Computed values

Crystal  Symmetry  Case  Functional  Remark  Top optical phonon [cm⁻¹]
ordered Sn<sub>0.5</sub>Ge<sub>0.5</sub>O<sub>2</sub>  P-42<sub>1</sub>m, #113  -  PBE  without LO-TO splitting  752
rock-salt tin monophosphide  Fm-3m, #225  -  MACE-MPA-0 (machine-learned potential)  without LO-TO splitting  118
PbTaAsO6  P312  -  PBE  without LO-TO splitting  725
fluorite-type Al2Cu  Fm-3m  -  r2SCAN  without LO-TO splitting  288
K<sub>2</sub>SrH<sub>2</sub>Cl<sub>2</sub>  P4/mmm, #123  at 4 GPa  PBE+D3(BJ)  without LO-TO splitting  1560
hexagonal close-packed rhodium metal  -  -  r2SCAN  without LO-TO splitting  246
strontium zinc silicide (SrZnSi<sub>3</sub>)  I4mm, #107  -  r2SCAN  without LO-TO splitting  351
ordered Ge<sub>0.375</sub>Si<sub>0.625</sub>  Pmm2, #25  (001) biaxial strain, ε = +3%  PBEsol  without LO-TO splitting  459
rubidium lutetium selenide (RbLuSe<sub>2</sub>)  R-3m, #166  -  SevenNet-0+D3(BJ) (machine-learned potential)  without LO-TO splitting  167
niobium molybdenum silicide (NbMoSi<sub>4</sub>)  Cmmm, #65  -  PBEsol  without LO-TO splitting  392
cadmium mercury sulfide (CdHg<sub>5</sub>S<sub>6</sub>)  Pm, #6  -  PBE  without LO-TO splitting  267
wurtzite aluminium phosphide  -  at 3 GPa  PBEsol  without LO-TO splitting  450